compound & space group & theory & result & experiment \\
\hline
AlNbO$_{4}$ & I4$_{1}$md & hybrid DFT (HSE06) & theoretical min. direct gap 3.67 eV & - \\
monoclinic WO3 & P21/c & hybrid DFT (HSE06) & theoretical min. direct gap 2.93 eV; theoretical E$_{g}$ (with SOC) 2.85 eV & smallest direct gap = 3.5 eV (direct optical gap, photoelectrochemical), band gap = 2.6 eV (n-type) \\
Ca5Cu2Ga2As4S2 & P63mc & hybrid DFT (HSE06) & theoretical min. direct gap 0.57 eV & - \\
BaCo$_{2}$La$_{2}$O$_{8}$Th & P4/mmm & hybrid DFT (HSE06) & theoretical min. direct gap 2.81 eV; mass density 7.19 g/cm3; E$_{hull}$ (compound itself excluded from the hull) 55 meV/atom & - \\
Ge7S3 & P-3 & hybrid DFT (HSE06) & theoretical min. direct gap 0.95 eV; theoretical E$_{g}$ (with SOC) 0.86 eV; mass density 3.97 g/cm3; E$_{hull}$ (compound itself excluded from the hull) 36 meV/atom & - \\
Li$_{2}$LuO$_{4}$Y & I$\bar{4}$m2 & PBE0 & theoretical min. direct gap 6.55 eV; theoretical E$_{g}$ (with SOC) 6.46 eV; mass density 5.74 g/cm3; E$_{hull}$ (compound itself excluded from the hull) 25 meV/atom & - \\
ordered Ba$_{0.5}$Ca$_{0.5}$H$_{2}$ & P4/nmm & DFT (r2SCAN) & theoretical min. direct gap 2.37 eV & - \\
AgF$_{8}$Ta & Cmcm & hybrid DFT (HSE06) & theoretical min. direct gap 2.76 eV; theoretical E$_{g}$ (with SOC) 2.77 eV & - \\